Formula, Symmetry, Theory, States at the Fermi level [per eV per atom]
Ba2InO, Cmcm, r2SCAN+rVV10, 0.31
Sr4LaMg5, P4/mmm, DFT (r2SCAN), 0.86
MoCuAl2, Cmmm, DFT (r2SCAN), 0.36
AuSc6O12, R-3, DFT (r2SCAN), 0.38
Ti12Al3Ge, Pmmm, DFT (r2SCAN), 0.98
Heusler Co2TiAl, -, DFT (r2SCAN), 0.25
KHgSb, P63/mmc, r2SCAN+rVV10, 0.030
HfFeRhGa, F-43m, DFT (r2SCAN), 0.099
PdPtCuGa, F-43m, DFT (r2SCAN), 0.40
Sc5SbTe5, C2/m, r2SCAN+rVV10, 0.41
ZrAsTe, Immm, DFT (r2SCAN), 0.12
Ca2Ir5InB2, P4/mbm, DFT (r2SCAN), 0.25
Pd3Pt2Zn3, Immm, DFT (r2SCAN), 0.35
NdZn2, Imma, DFT (r2SCAN), 0.82
La3Ir8In, R3m, DFT (r2SCAN), 1.17
Y2CuAl3, P3m1, DFT (r2SCAN), 0.37
TiRuAs, Pnma, DFT (r2SCAN), 0.75
Zn3GaAl12, P4/mmm, DFT (r2SCAN), 0.34
Sr3In3Al, C2/m, DFT (r2SCAN), 0.63
Ca2Pd3AgGe4, P-4m2, DFT (r2SCAN), 0.44
ZrW14Mo, Cmmm, DFT (r2SCAN), 0.38
Ti2SbSe6, C2/m, r2SCAN+rVV10, 0.24
Ca6PtAg3, P21/m, DFT (r2SCAN), 0.56
BiSc6Se3S2, C2/m, DFT (r2SCAN), 0.47